With WC, we obtain for monoclinic Sr₂CrNbO₆ [C2/m, monoclinic] (at 6 gigapascals) (remark: not the ground state) a maximum spin magnetic moment on a single atom of 2.513 μ_B.
With vdW-DF-cx, we obtain for tetragonal Ba₂Zn₂AsSbF₂ [P4mm, tetragonal] (remark: doubtful) a frequency of the lowest Γ-point optical mode (negative values denote imaginary frequencies) of 40.61 cm⁻¹.
Calculations on cubic bismuth monoselenide (BiSe) [Fm-3m, cubic] with LDA+SOC yield a density of states within about 0.2 eV of the Fermi energy of 0.536 states/eV per atom and a mean carrier speed at the Fermi energy of 9.473 10⁵ m/s.
With PET-MAD-S 1.6+D3(BJ) (machine-learned potential), we obtain for BeZnGe2N4 [I-4] a frequency of the lowest Γ-point optical mode (negative values denote imaginary frequencies) of 207.4 cm⁻¹.
Calculations on L12 CrPt3 [Pm-3m] (-1.5% biaxial strain in the (001) plane) with WC yield a net magnetization of 0.65 Bohr magnetons per atom. Measurements on unstrained CrPt3 (Cu3Au type, Pm-3m) find a saturation moment per atom of 0.545 μB (0 K, ordered state).
Calculations on orthorhombic TiPtSi [Pnma, orthorhombic] with r2SCAN yield a Voigt–Reuss–Hill shear modulus of 104.6 GPa, an E_Hill of 268.1 GPa, a Voigt-Reuss-Hill Poisson ratio ν_VRH of 0.281, a longitudinal sound velocity vl (polycrystalline) of 5.818 km/s, an aggregate shear-wave velocity VS of 3.210 km/s and a ΘD (elastic) of 434.0 K.
Calculations on tetragonal AcSBr [P4/nmm, tetragonal] ([001] axis strained uniaxially by -2.4%) with PBEsol yield a frequency of the lowest Γ-point optical mode (negative values denote imaginary frequencies) of 64.15 cm⁻¹, a mean high-frequency relative permittivity of 5.086, a directionally averaged long-wavelength refractive index of 2.255 and a birefringence (ne − no) of -0.107.
Calculations on Pd2In3 [P-3m1] with HSE06 yield a frequency of the lowest Γ-point optical mode (negative values denote imaginary frequencies) of 88.15 cm⁻¹.
With MACE-MPA-0 (machine-learned potential), we obtain for rhombohedral NaLi₂MoF₆ [R-3, rhombohedral] ([0001] axis strained uniaxially by -1.5%) a strain-induced change in total energy of 0.753 meV/atom and a σ (uniaxial, tension positive) of -1.198 GPa.
With optB88-vdW, we obtain for rhombohedral Sc₂Au₃In₂ [R-3m, rhombohedral] (lattice parameters set to Sc₂Rh₃In₂ values) a density of states within about 0.2 eV of the Fermi energy of 0.545 states/eV per atom.
Calculations on MgZnSn2As4 [Pc] with TASK yield a calculated band gap Eg of 1.27 eV.
With r2SCAN+D3(BJ), we obtain for alpha-rubidium telluride [Pnma, orthorhombic] (remark: doubtful: it includes the strain energy of another functional's geometry) a formation energy from the elements of -1.22 eV/atom.